DD-PBE0 on HSE06 geometries predicts that Te at a substitutional site paired with a lattice vacancy in c-silicon (charge +1, spin 1/2, about Cs symmetry, nucleus: Si with 3 Si at 2.34 Å, with the most spin) has a spin density integrated over the atom's Voronoi cell of 0.480 electrons.
rev-vdW-DF2 predicts that a single Ti-for-Si substitution in the terminating Ni/Si plane of NiSi(111) (unit cell with b < a < c) has a h_Ti above the clean-surface top atomic plane of 0.02 Å, a Ti displacement from the ideal lattice site of 0.37 Å, a r(Ti–nearest Ni) of 2.35 Å, a r(Ti–nearest Si) of 2.63 Å, a net Bader charge of Ti of 1.21 e and a maximal displacement magnitude among host atoms of 0.48 Å.
r2SCAN-D4/SMD//B3LYP-D4 gives the aqueous-phase reaction of HCl with SiH(SiH3)2-SiH3 (Si cluster model) that breaks the Si-Si bond (with 3 extra waters treated explicitly, 1 mol L⁻¹ preassembled etchant, direct pathway involving no adduct) (remark: this method missed its lab check) a Gibbs free energy of activation ΔG‡ at 25 °C for the greatest climb from the reactants or any previously reached minimum of 144.5 kJ mol⁻¹ and a log10 of the per-bond transition state theory rate in s⁻¹ at 25 °C with 1 M preformed etchant complex of -12.5.
RPBE on r2SCAN geometries predicts that vacancy-mediated Cu diffusion in cubic titanium carbide (Fm-3m, #225) (C-site substitutional–vacancy pair, vacancy also on the C site) (remark: not checked against measurements; activation energies built on it missed their lab check) has an activation energy for migration in three dimensions of 2.48 eV and a highest transition-state energy among the impurity hops, referenced to the ground-state impurity–vacancy complex of 1.06 eV.
optB88-vdW//rev-vdW-DF2 predicts that the reaction C2H2* + O* → CHC* + OH* on Ru(10-15) (remark: not checked against measurements) has an energy of reaction with all species adsorbed separately of -0.17 eV.
r2SCAN predicts that InGaZnO4 (R3m) containing 3.1×10²¹ cm⁻³ of Ta_Zn defects (25% of Zn sites) (host crystal with unmixed Ga and Zn layers at its undoped r2SCAN lattice constants, regularly spaced neutral dopants on sites with mirror symmetry only, without spin-orbit effects) (remark: the same calculation in HSE06 missed its lab check; another form is close in energy, and other methods may prefer it) has a calculated band gap change of the undoped host at the same electron concentration in a jellium background of -0.028 eV, an upward shift of the absorption onset energy (pristine host, same electron density, uniform neutralising background) of 2.698 eV, an optical mass of the pristine host at the same free-electron density with compensating jellium of 0.786 m_0 and an unscreened plasma frequency of the undoped host with the same number of electrons in a jellium background of 3.28 eV.
HSE06 on r2SCAN geometries predicts that an H atom (neighbours Ga at 1.55 Å (which has 3 O); nearest O at 2.69 and 2.82 Å) at an O vacancy holding one H (charge -1; as H on metal; the missing O was bonded to 2 In and 1 Ga; nearest metals Ga at 1.7 Å, In at 2.6 Å, Ga at 3.2 Å, Zn at 3.3 Å and In at 3.5 Å) in amorphous InGaZnO4 of low density (4.75 g/cm³) (remark: such values missed their lab check, which had only other elements; a learned potential made the glass; it may ionize in a larger cell; metals trap two of the electrons, and in HSE06 such forms are almost never as stable as charge +1) has a NQCC C_Q for ²H of 0.077 MHz and an asymmetry ηQ of the quadrupole coupling tensor of 0.02.
LAK + defect scattering theory predicts that Lu on the Si site in orthorhombic lutetium monosilicide (Cmcm, #63) (remark: not checked against measurements) has a direction-averaged residual resistivity per atomic percent in the dilute limit of 84.5 μΩ cm per at.%.